crystal; symmetry; functional; volume [Å³ per atom]
H2LuMn4Si2; P42/mnm; r2SCAN meta-GGA; 11.6